Crystal	Symmetry	Case	Theory	Remark	e²qQ/h (⁹¹Zr) [MHz]	EFG asymmetry (V_xx − V_yy)/V_zz	Spin density integrated over the atom's Voronoi cell [electrons]	PAW-sphere s spin population of the atom [electrons]	Integrated d spin density inside the atomic PAW sphere [electrons]
monoclinic ZrO2	P21/c	La on Zr's site, charge +2, spin 3/2, about C1 symmetry, nucleus: Zr with 7 O at 2.01 to 2.35 Å, 7.51 Å from the atom with the most spin	DFT-HSE06	a lower, rearranged state exists	-43.7	0.16	-0.015	-0.003	-0.012